{"compound": "C₁₆H₁₄O₅", "space_group": "No. 4", "method": "r2SCAN+rVV10", "computed direct gap E_g^dir [eV]": 4.22}
{"compound": "CeCu₂Ge₂", "space_group": "No. 139", "method": "DFT-r2SCAN", "perceptual lightness L*": 76, "CIELAB red-green coordinate a*": 1, "CIELAB b*": 2, "CIELAB chroma C*": 2}
{"compound": "Sr₂Zn₄SnGe₃", "space_group": "No. 115", "method": "DFT-r2SCAN", "n(Ge 4s) per atom summed over filled states": 1.7, "occupied Ge 4s band centre relative to E_F [eV]": -8.72, "n(Ge 4p) per atom summed over filled states": 3.9, "occupied Ge 4p band centre relative to E_F [eV]": -2.92}
{"compound": "Bi₂NiSnO₆", "space_group": "No. 14", "method": "r2SCAN+U", "V/N [Å3/atom]": 12.7}